Formula, Space group, Case, Functional, Remark, Result
Zn₅HgSe₆, P1, -, r²SCAN, -, V/N 21.5 Å3/atom
TiGaCl₆, R3̄, -, r²SCAN, -, bulk elastic modulus 33 GPa
TiLi, P4/nmm, -, GGA-PBEsol, -, elastic Debye temperature θ_D 322.6 K
TiMn₂Se₆, P3̄m1, at 3 gigapascals, rMS-RPBEl, -, net magnetic moment μ 0.67 μB/atom
Fe₂NiPdTe₈, C2/m, -, MACE-MPA-0 (machine-learned potential), -, lowest zone-centre optic mode frequency (negative when imaginary) 45.64 cm⁻¹
La₂Li₂HfZrPt₄, C222, -, GGA-PBEsol, -, elastic Debye temperature θ_D 165.2 K
Ta₄Au, Fmmm, -, r²SCAN, -, V/N 17.9 Å3/atom
Ag₂Al, Pmmn, -1% equibiaxial strain in (001), EAM (force field), -, E_strained − E_unstrained 1.663 meV atom⁻¹; average of the two in-plane principal stresses (tension taken as positive) -1.612 GPa
BSiSbN₄, R3, -, GGA-PBEsol, -, harmonic mean of the directional hole effective masses 1.510 m_e
Pb₇SnTe₈, Fm3̄m, -, AM05, -, "calculated direct gap E_g,dir 0.355 eV"
Sr₂Cu₂ZnO₂Se₂, I4/mmm, -, MACE-MPA-0 (machine-learned potential), -, V/N 17.3 Å3/atom
In2BiTe, P4/mmm, -, GGA-PBEsol, without LO-TO splitting, highest Γ-point phonon frequency 123 cm⁻¹